gadolinium niobium vanadium oxide Gd$_8$Nb$_7$VO$_{32}$ (space group C2, monoclinic) / HSE06 / calculated SOC-corrected band gap 4.58 eV
Ga7AlO12 (space group P-1) / HSE06 / calculated SOC-corrected band gap 4.38 eV / density 5.67 g/cm³ / energy relative to the most stable decomposition products 2 meV per atom
BaCa$_7$Ge$_{16}$O$_{40}$ (space group C2, monoclinic) / HSE06 / calculated SOC-corrected band gap 4.49 eV / density 4.96 g/cm³ / energy relative to the most stable decomposition products 24 meV per atom
Ag$_{24}$(NO$_4$)(PO$_4$)$_7$ (space group I23, cubic) / r²SCANh / calculated SOC-corrected band gap 1.41 eV / density 6.43 g/cm³ / energy relative to the most stable decomposition products 28 meV per atom
TiBe$_{16}$Ge$_7$Si$_8$P$_{32}$ (space group I-4, tetragonal) / r²SCANh / calculated SOC-corrected band gap 1.75 eV / density 2.91 g/cm³ / energy relative to the most stable decomposition products 28 meV per atom
bismuth indium niobium oxide Bi$_{15}$InNb$_{16}$O$_{64}$ (space group P1, triclinic) / HSE06 / calculated SOC-corrected band gap 3.64 eV
HfCd$_8$Sn$_4$Ge$_3$P$_{16}$ (space group I-4, tetragonal) / r²SCANh / calculated SOC-corrected band gap 1.75 eV / density 4.86 g/cm³ / energy relative to the most stable decomposition products 44 meV per atom
YSb$_{24}$As$_7$S$_{48}$ (space group Cm, monoclinic) / HSE06 / calculated SOC-corrected band gap 1.50 eV